The (21-31) surface of WMo7 in R-3m was studied in r²SCAN, where its E_surf equals 3.4 J/m2.
Within r²SCAN, the (110) Pd1 Si1 Th1 surface in I4_1md, No. 109 is found to have an E_surf of 1.4 J/m2.
the (210) A15 Nb3Pt surface was studied in PBEsol, where its workfunction equals 4.2 eV.
Within r2SCAN+rVV10, VAu7 in Fm-3m is found to have a net spin moment of 0.4 μB/atom.